{"formula": "unsupported (101) nanosheet comprising 8 cationic layers of orthorhombic Pca21-Hf0.5Zr0.5O2", "case": "polar axis c, Hf and Zr in alternate planes, with 2 H2O taken up on each face per 37 Å² cell", "xc": "PBEsol on r2SCAN+rVV10 geometries", "remark": "not checked against measurements; it may have no barrier to the lower form; sensitive to the arrangement of H; only metastable", "vacuum level offset ΔE_vac (positive polar face minus negative polar face) [eV]": -1.83}